Calculated properties

| crystal | symmetry | case | functional | remark | result |
|---|---|---|---|---|---|
| intermetallic Ag$_3$Cu$_4$(11$\bar{2}$0) | R$\bar{3}$m | 6.8 Å film | WC | doubtful: the k-mesh, or the interpolation on it, may be too coarse | density of states within about 0.2 eV of the Fermi level 0.341 states/eV per atom |
| intermetallic Ba$_3$LaAu$_4$ | P4/mmm | neutral lanthanum on the barium site (La$_{Ba}$) (8-fold site), 32-atom cell | HISS | - | density of states within about 0.4 eV of the Fermi level 0.644 states/eV per atom |